When ScGaO3 (C2/m) is calculated with HSEsol, the calculated smallest direct gap is 4.983 eV.